Simulation summary

We ran r2SCAN on rhombohedral SrLa2SnO6 (R-3) (-4.5% uniaxial strain along [11-20]) and found that its lowest ω_opt(Γ) (< 0 if imaginary) is 80.57 1/cm, its ⟨ε∞⟩ is 4.040 and its zero-frequency electronic refractive index (directional average) is 2.010. When tetragonal HfZrGe2O8 (I-4m2) is calculated with PET-MAD-S 1.6 (machine-learned potential), the lowest ω_opt(Γ) (< 0 if imaginary) is 109.7 1/cm, the lattice thermal conductivity at 300 K, averaged over x, y and z is 12.41 W/(m K), the lattice thermal conductivity perpendicular to the c axis at 300 K is 11.63 W/(m K), the lattice thermal conductivity parallel to c (300 K) is 13.97 W/(m K) and the average lattice thermal conductivity of the isotopically pure crystal at 300 K is 12.54 W/(m K).